[r2SCAN+rVV10//rev-vdW-DF2] atomic H adsorbed on Mo(110) precovered with 7.1 F per nm², 1.12 nm² cell (remark: the same calculation in rev-vdW-DF2 missed its lab check on clean surfaces): ΔEf (vs. H₂(g)) = -0.56 eV, adsorption energy relative to that on the clean surface (positive = destabilized) = 0.25 eV